Calculated properties

A neutral In_Pd center (site 1 of 5) in InMgPd₁₄ (P4/mmm, No. 123) (32-atom cell, chemical potentials of the pure elements) was studied in HSE06 (remark: doubtful: it includes the strain energy of another functional's geometry), where its defect formation energy equals -2.17 eV.

Within MACE-MPA-0 (machine-learned potential), a neutral Mo vacancy (site 1 of 3) in Mo3VS5Se3 (Pm) (24-atom cell, from the pure elements) (remark: doubtful: it includes the strain energy of another functional's geometry) is found to have a defect formation energy of 4.51 eV.

A neutral Zr_Sn center in HfS₈Sn₂Zr (C2/m, No. 12) (24-atom cell, chemical potentials of the pure elements) was studied in r²SCAN, where its defect formation energy equals -4.08 eV.

Within rev-vdW-DF2, a neutral Se vacancy (next to 3 Ta) in TaWS2Se2 (P3m1) (24-atom cell, from the pure elements) is found to have a defect formation energy of 2.35 eV.

A neutral V_In center in Au₂InPd (I4̄m2, No. 119) (32-atom cell, chemical potentials of the pure elements) was studied in HSE06 (remark: doubtful: it includes the strain energy of another functional's geometry), where its defect formation energy equals 1.63 eV.

Within HSE06, a neutral V_Rh center in Ga₄PtRh (P4/mmm, No. 123) (48-atom cell, chemical potentials of the pure elements) (remark: doubtful: it includes the strain energy of another functional's geometry) is found to have a defect formation energy of 1.80 eV.

A neutral In_Sc center in In₃Ru₂Sc₃ (P31m, No. 157) (24-atom cell, chemical potentials of the pure elements) was studied in MACE-MPA-0 (machine-learned potential), where its defect formation energy equals 1.26 eV.

A neutral Mo vacancy (8-fold site) in TiMo (Pmmn) (32-atom cell, Ti-rich) was studied in GGA-PBEsol, where its defect formation energy equals 2.46 eV.